| crystal | case | method | remark | result |
|---|---|---|---|---|
| SiH₂I₂ on Si-terminated C54 TiSi₂(111) with preadsorbed CH₃ (10.3 nm⁻²) | 1.36 nm² cell | RPBE//rev-vdW-DF2 | the same calculation in rev-vdW-DF2 missed its lab check on clean surfaces; the surface itself rearranges; the layer rearranges into a lower form than its reference; the layer has a lower arrangement that the search missed; may include a further rebuilding of the surface | adsorption energy (negative if bound) 0.24 eV |
| CH3CH(CH3)OH adsorbed on Ir(111) precovered with 7.8 CO per nm² | 1.03 nm² cell | r²SCAN+rVV10//rev-vdW-DF2 | the same calculation in rev-vdW-DF2 missed its lab check on clean surfaces; the layer rearranges into a higher form than its reference, and a lower one may exist | adsorption energy (negative if bound) -0.79 eV; change in adsorption energy from the clean surface (positive if weaker) 0.30 eV |
| acetylacetone (enol) adsorbed on bare tetragonal SrTiO3(001), SrO-ended | coverage 0.83 per nm², intact | r²SCAN+rVV10 | the real surface's reconstruction is left out; at best metastable, as a reacted form is lower in r2SCAN+rVV10; a bond of the surface opens | adsorption energy (negative if bound) -1.91 eV |
| BF₃/GaAs(110), clean surface | coverage 0.74 per nm², intact | ωB97M-V//r²SCAN+rVV10 | the same calculation in r2SCAN+rVV10 missed its lab check | adsorption energy (negative if bound) -0.49 eV |
| SiHCl₃–NiSi(010) adsorption system (nickel/silicon surface termination, Miller indices in the b < a < c setting) | - | rev-vdW-DF2 | this method missed its lab check; some starts fell apart, so it may be short-lived | adsorption energy (negative if bound) -1.02 eV; formation energy (against HCl(g), SiH4(g) and H2(g)) -3.44 eV |
| W(CO)₆ adsorbed on H-terminated 4H-SiC(0001), with one H on each top Si atom | coverage 1.02 per nm², intact | RPBE-D3//r²SCAN+rVV10 | not checked against measurements | adsorption energy (negative if bound) -0.35 eV |
| BF₃ on unpassivated hexagonal La₂O₃(0001) | coverage 0.83 per nm², intact | HSE06-D3//r²SCAN+rVV10 | not checked against measurements | adsorption energy (negative if bound) -2.68 eV |
| Al(hfac)I2 adsorbed on Al/Cu-terminated η2-CuAl(001) (axes b < c < a) | hfac: hexafluoroacetylacetonate | r²SCAN+rVV10//rev-vdW-DF2 | the same calculation in rev-vdW-DF2 missed its lab check | adsorption energy (negative if bound) -3.18 eV; formation energy (against Al(s), HI(g), H2O(g), CH4(g), HF(g) and H2(g)) 3.49 eV |
| Ru(dmpd)2 adsorbed on Ru(10-11) | dmpd: 2,4-dimethylpentadienyl | rev-vdW-DF2 | this method missed its lab check | adsorption energy (negative if bound) -1.82 eV |
| Ta(NtBu)(NEt2)3 adsorbed on Si(110), with one H on each top Si atom | coverage 0.60 per nm², intact | rev-vdW-DF2//r²SCAN+rVV10 | not checked against measurements | adsorption energy (negative if bound) -0.80 eV |
| Al(CH₃)₃ on Me-amd-precovered Al/Sc-terminated Al₃Sc(111) (2.5 Me-amd/nm²) | 2.03 nm² cell, Me-amd: N,N'-dimethylacetamidinate | RPBE//rev-vdW-DF2 | the same calculation in rev-vdW-DF2 missed its lab check on clean surfaces; the layer rearranges into a higher form than its reference, and a lower one may exist | adsorption energy (negative if bound) 0.40 eV |
| Co(CH₂CHCH₂)(CO)₃ adsorbed on the H-precovered (15.4 nm⁻²), Co/Si-terminated CoSi(100) surface | 1.56 nm² cell | RPBE//rev-vdW-DF2 | the same calculation in rev-vdW-DF2 missed its lab check on clean surfaces; an adsorbed state may be short-lived | adsorption energy (negative if bound) 1.11 eV; change in adsorption energy from the clean surface (positive if weaker) 1.28 eV |
| RhF₃ adsorbed on the C-precovered (7.9 nm⁻²), Al/Rh-terminated RhAl(110) surface | 1.01 nm² cell | RPBE//rev-vdW-DF2 | the same calculation in rev-vdW-DF2 missed its lab check on clean surfaces; the surface itself rearranges; a bond is so stretched that an adsorbate may be little more than its pieces; the layer rearranges into a lower form than its reference; an adsorbed state may be short-lived; may include a further rebuilding of the surface; the layer is metastable | adsorption energy (negative if bound) -7.52 eV |
| InCl₃/monoclinic HfO₂(1̄11) adsorption system, bare surface | coverage 0.76 per nm², intact | ωB97M-V//r²SCAN+rVV10 | not checked against measurements; counts from the monomer, though the vapour can be largely dimers | adsorption energy (negative if bound) -3.15 eV |
| RhCp(CO)2 adsorbed on Rh(211) precovered with 7.3 CO per nm² | 1.78 nm² cell | optB88-vdW//rev-vdW-DF2 | the same calculation in rev-vdW-DF2 missed its lab check on clean surfaces | adsorption energy (negative if bound) -3.41 eV |
| Si₃H₈ on the Si-terminated tetragonal WSi₂(112) surface at an initial O coverage of 12.9 atoms/nm² | 1.24 nm² cell | rev-vdW-DF2 | this method missed its lab check on clean surfaces; the surface itself rearranges; it may split as it lands; may include a further rebuilding of the surface | adsorption energy (negative if bound) -0.77 eV; change in adsorption energy from the clean surface (positive if weaker) -0.22 eV |
| adsorbed Si₂Cl₆ on the silicon-terminated (111) surface of CoSi₂ already bearing 3.6 CO per square nanometer | 1.12 nm² cell | r²SCAN+rVV10//rev-vdW-DF2 | the same calculation in rev-vdW-DF2 missed its lab check on clean surfaces | adsorption energy (negative if bound) -0.64 eV; change in adsorption energy from the clean surface (positive if weaker) -0.13 eV |
| acetic acid adsorbed on α-cristobalite SiO2(101) with 4.9 OCH3 per nm² | coverage 0.61 per nm², intact | r²SCAN+rVV10 | not checked against measurements; distant slab atoms move, so it may depend on the cell's size | adsorption energy (negative if bound) -0.62 eV |
| atomic I adsorbed on Ni-terminated δ-Ni₂Si(100) (axes b < a < c) precovered with 5.7 CO per nm² | 1.05 nm² cell | optB88-vdW//rev-vdW-DF2 | the same calculation in rev-vdW-DF2 missed its lab check on clean surfaces; the layer rearranges into a higher form than its reference, and a lower one may exist | adsorption energy (negative if bound) -2.53 eV; change in adsorption energy from the clean surface (positive if weaker) 0.53 eV |
| Ta(NtBu)(NEt2)3 adsorbed on bare wurtzite ZnO(10-10) | coverage 0.54 per nm², intact | rev-vdW-DF2//r²SCAN+rVV10 | not checked against measurements | adsorption energy (negative if bound) -2.46 eV |
| CH3CH(CH3)CH3 adsorbed on Al-terminated γ-TiAl(110) precovered with 4.4 Al(CH3) per nm² | 1.37 nm² cell | rev-vdW-DF2 | this method missed its lab check on clean surfaces | adsorption energy (negative if bound) -0.33 eV; change in adsorption energy from the clean surface (positive if weaker) -0.01 eV |
| SiMe3Cl adsorbed on fluorinated α-Al2O3(1-102), with 8.2 terminal F and 8.2 bridging F per nm² | coverage 0.82 per nm², intact | RPBE-D3//r²SCAN+rVV10 | not checked against measurements; the surface is metastable, as it has a lower form; a bond of the surface opens | adsorption energy (negative if bound) -0.99 eV |
| Si₂Cl₆/GaN(101̄0), clean surface | coverage 1.01 per nm², intact | HSE06-D3//r²SCAN+rVV10 | not checked against measurements; partly dissociated, with a bond stretched by over 18%; at best metastable, as a reacted form is lower in r2SCAN+rVV10 | adsorption energy (negative if bound) -2.90 eV |
| Al(N(CH3)2)3 adsorbed on Al/Ni-terminated NiAl(110) precovered with 4.3 N(CH3)2 per nm² | 1.64 nm² cell | optB88-vdW//rev-vdW-DF2 | the same calculation in rev-vdW-DF2 missed its lab check on clean surfaces; the search may have missed a lower arrangement of the layer | adsorption energy (negative if bound) -0.90 eV |